Within DFT (PBE), the W-Ta compound W7Ta [No. 200] is found to have a V/N of 17 Å3/atom.